Si<sub>2</sub>N<sub>2</sub>O (amorphous), reaction Si-N + CH3OH → Si-OCH3 + H-N of one molecule with one Si-N bond, one representative bond, length 1.75 Å, reacting Si center with 1 O and 3 N neighbors, departing N with 3 Si at 87° and 134° relative to the bond / transition-state theory on r²SCAN+rVV10 (remark: not checked against measurements; a learned potential made the glass; other bonds change too; the attacked bond doesn't fully break; no tunnelling or back reaction) / base-10 logarithm of the per-bond reaction rate in s⁻¹ under equilibrium with the gas phase (p = 1 bar, T = 400 °C): -18.2 / base-10 logarithm of the per-bond reaction rate in s⁻¹ under equilibrium with the gas phase (p = 1 bar, T = 900 °C): -9.0
Y<sub>2</sub>O<sub>3</sub> (amorphous), reaction Y-O + H2 → Y-H + H-O of one molecule with one Y-O bond, local geometry of one bond selected for a low transition state: length 2.32 Å, Y–O–Y angles involving it 96° and 131°, 6 O nearest neighbours at the attacked Y, 3 Y at the leaving O / transition-state theory on r²SCAN+rVV10 (remark: not checked against measurements; a learned potential made the glass; other bonds change too; may be several orders of magnitude too high; the search is unsure in glasses with a metal; no tunnelling or back reaction) / base-10 logarithm of the per-bond reaction rate in s⁻¹ under equilibrium with the gas phase (p = 1 bar, T = 25 °C): 1.5
GeO<sub>2</sub> (amorphous), reaction Ge-O + NH3 → Ge-NH2 + H-O of one molecule with one Ge-O bond, one 1.76 Å bond taken as representative, with Ge–O = 1.76, 1.76, 1.76, 1.77 Å around the attacked Ge and the leaving O bonded to 2 Ge at 126° to the bond / transition-state theory on r²SCAN+rVV10 (remark: not checked against measurements; a learned potential made the glass; other bonds change too; the highest of 2 saddles; includes a lasting rearrangement of the glass; a higher saddle may lie on the way; no tunnelling or back reaction) / base-10 logarithm of the per-bond reaction rate in s⁻¹ under equilibrium with the gas phase (p = 1 bar, T = 400 °C): -1.7 / base-10 logarithm of the per-bond reaction rate in s⁻¹ under equilibrium with the gas phase (p = 1 bar, T = 900 °C): 1.1
amorphous Hf2Si2O5N2, reaction Si-O + HBr → Si-Br + H-O of one molecule with one Si-O bond, at one 1.67 Å bond picked as typical, with the attacked Si bonded to 2 O and 2 N, and the leaving O to 2 Si at an angle of 129° to the bond / transition-state theory on r²SCAN+rVV10 (remark: not checked against measurements; a learned potential made the glass; other bonds change too; the search is unsure in glasses with a metal; the highest of 2 saddles; no tunnelling or back reaction) / base-10 logarithm of the per-bond reaction rate in s⁻¹ under equilibrium with the gas phase (p = 1 bar, T = 400 °C): -11.0 / base-10 logarithm of the per-bond reaction rate in s⁻¹ under equilibrium with the gas phase (p = 1 bar, T = 900 °C): -4.3
InGaZnO<sub>4</sub> (amorphous), reaction Zn-O + H2 → Zn-H + H-O of one molecule with one Zn-O bond, at one 1.99 Å bond picked for a low product, with the attacked Zn bonded to 4 O, and the leaving O to 1 Ga, 1 Zn and 1 In at angles of 100° and 116° to the bond / transition-state theory on r²SCAN+rVV10 (remark: not checked against measurements; a learned potential made the glass; other bonds change too; the search is unsure in glasses with a metal; reducing the cations instead may be far more favourable; includes a lasting rearrangement of the glass; no tunnelling or back reaction) / base-10 logarithm of the per-bond reaction rate in s⁻¹ under equilibrium with the gas phase (p = 1 bar, T = 400 °C): -2.8 / base-10 logarithm of the per-bond reaction rate in s⁻¹ under equilibrium with the gas phase (p = 1 bar, T = 900 °C): 1.6
LaAlO<sub>3</sub> (amorphous), reaction Al-O + H2 → Al-H + H-O of one molecule with one Al-O bond, for cleavage of one typical Al–O bond of length 1.81 Å, Al center bound to 5 O, departing O bound to 2 Al and 1 La, angles at O of 114° and 125° to the bond / transition-state theory on r²SCAN+rVV10 (remark: not checked against measurements; a learned potential made the glass; other bonds change too; the search is unsure in glasses with a metal; the attacked bond doesn't fully break; no tunnelling or back reaction) / base-10 logarithm of the per-bond reaction rate in s⁻¹ under equilibrium with the gas phase (p = 1 bar, T = 400 °C): -12.6 / base-10 logarithm of the per-bond reaction rate in s⁻¹ under equilibrium with the gas phase (p = 1 bar, T = 900 °C): -4.5
amorphous La2Si2O7, reaction Si-O + NH3 → Si-NH2 + H-O of one molecule with one Si-O bond, at one 1.71 Å bond picked as typical, with the attacked Si bonded to 4 O, and the leaving O to 2 Si and 1 La at angles of 88° and 127° to the bond / transition-state theory on r²SCAN+rVV10 (remark: not checked against measurements; a learned potential made the glass; other bonds change too; may be several orders of magnitude too high; the search is unsure in glasses with a metal; the highest of 2 saddles; rough, as the saddle's unstable mode wasn't resolved; includes a lasting rearrangement of the glass; a higher saddle may lie on the way; no tunnelling or back reaction) / base-10 logarithm of the per-bond reaction rate in s⁻¹ under equilibrium with the gas phase (p = 1 bar, T = 25 °C): -29.9